Simulation summary

zinc blende InP, substitutional silicon impurity at the indium site adjacent to a substitutional magnesium impurity at the indium site (Si_In–Mg_In), charge 0, atom: P with 1 Si at 2.27 Å, 1 Mg at 2.58 Å and 2 In at 2.60 Å, 2.3 Å from the defect by DFT (r2SCAN) → Bader charge of P (ground state) -1.23 e, change in the Bader charge of P (from the perfect crystal) -0.41 e